Simulation summary

Calculations on orthorhombic Na₂InO₂F (Pmmn) with r2SCAN yield an a-axis hole effective mass of 0.48 m0 and a hole effective mass along the b axis of 16 m0.

With r2SCAN+U+rVV10, we obtain for PbMnCl4 (I41/amd) a basal-plane hole effective mass of 1.4 m0 and a m_h* along c of 34 m0.

With r2SCAN+rVV10, we obtain for orthorhombic Pa₂O₂Cl₅ (Cmmm) a hole effective mass along the b axis of 17 m0 and an a-axis hole effective mass of 37 m0.

Calculations on MgBeO2 (Pna21) with r2SCAN yield a m_h* along c of 0.66 m0, a hole effective mass along the b axis of 3.8 m0 and an a-axis hole effective mass of 6.1 m0.

With r2SCAN, we obtain for orthorhombic MgCdS₂ (Pna2₁) a m_h* along c of 1.6 m0, an a-axis hole effective mass of 1.9 m0 and a hole effective mass along the b axis of 2.0 m0.

Calculations on monoclinic C₁₀H₁₂N₂O₆S₂ (P2₁/c) with r2SCAN+rVV10 yield a m_h* along c of 0.86 m0 and a hole effective mass along the b axis of 2.7 m0.

Calculations on La2MgPdO6 (P21/c) with r2SCAN yield a hole effective mass along the b axis of 2.7 m0, a m* of holes at 4° from the normal to (100) of 3.5 m0 and a hole band mass in a direction inclined at 4° to [001] of 4.4 m0.

Calculations on orthorhombic Tl(H₂)(SH) (Pmc2₁) with r2SCAN+rVV10 yield an a-axis hole effective mass of 0.61 m0, a m_h* along c of 0.93 m0 and a hole effective mass along the b axis of 3.0 m0.

Calculations on trigonal Tl₂Ba₃UO₉ (P-3m1) with r2SCAN yield a basal-plane hole effective mass of 0.98 m0 and a m_h* along c of 1.3 m0.

With r2SCAN, we obtain for tetragonal K₂CaTa₂O₇ (I4/mmm) a basal-plane hole effective mass of 2.5 m0 and a m_h* along c of 48 m0.

Calculations on monoclinic MgGeF₆·6H₂O (P2₁/c) with r2SCAN+rVV10 yield a hole band mass in a direction inclined at 9° to [001] of 8.7 m0, a hole effective mass along the b axis of 41 m0 and a m* of holes at 9° from the normal to (100) of 48 m0.

With r2SCAN, we obtain for monoclinic Ca₂ZnRhO₆ (C2/m) a m* of holes at 12° from the normal to (100) of 2.2 m0, a hole effective mass along the b axis of 2.3 m0 and a hole band mass in a direction inclined at 12° to [001] of 3.7 m0.

With r2SCAN+U, we obtain for triclinic CrTi₅(PO₄)₆ (P1) an effective mass of holes at an angle of 2° to [111] of 5.7 m0, an effective mass of holes at an angle of 18° to [1−10] of 28 m0 and an effective mass of holes at an angle of 12° to [01−1] of 36 m0.

With r2SCAN+rVV10, we obtain for CsPuS2 (R-3m) a basal-plane hole effective mass of 0.49 m0 and a m_h* along c of 7.3 m0.

With r2SCAN, we obtain for Ba2(HF2)(PF6)F2 (P-1) an a-axis hole effective mass of 1.5 m0.

Calculations on NaLiSn2Br6 (R3) with r2SCAN+rVV10 yield a basal-plane hole effective mass of 0.99 m0 and a m_h* along c of 1.5 m0.

Calculations on tetragonal Mg₆NiMnO₈ (P4/mmm) with r2SCAN+U yield a basal-plane hole effective mass of 1.8 m0.

Calculations on TlSbP2Se6 (P21) with r2SCAN+rVV10 yield a hole effective mass perpendicular to the bc plane of 1.1 m0, a hole effective mass along the b axis of 1.4 m0 and a m_h* along c of 3.0 m0.

With r2SCAN+rVV10, we obtain for K2TlLaBr6 (R3) a basal-plane hole effective mass of 2.0 m0 and a m_h* along c of 6.1 m0.

With r2SCAN, we obtain for monoclinic RbCd(SCN)₃ (P2₁/c) a hole effective mass along the b axis of 4.6 m0, an effective mass of holes at an angle of 3° to [10−1] of 6.1 m0 and a m* of holes at 22° from the normal to (100) of 7.9 m0.

Calculations on tetragonal Cd₂SnSiAs₄ (I-4) with r2SCAN+rVV10 yield a basal-plane hole effective mass of 0.49 m0 and a m_h* along c of 0.38 m0.

With r2SCAN+U+rVV10, we obtain for CsHg2MnBr8 (P-1) a hole band mass in a direction inclined at 3° to [001] of 0.98 m0, an effective mass of holes at an angle of 13° to [110] of 1.7 m0 and an effective mass of holes at an angle of 6° to [1−10] of 8.1 m0.

Calculations on triclinic CrV(PO₄)₂ (P1) with r2SCAN+U yield an effective mass of holes at an angle of 14° to [01−1] of 13 m0 and an effective mass of holes at an angle of 16° to [1−10] of 32 m0.

With r2SCAN+rVV10, we obtain for triclinic C₁₆H₃₆Ag₂N₈O₈ (P-1) a hole effective mass at 12° from the a axis of 5.3 m0 and a hole mass m_h at 16° off the b-axis of 18 m0.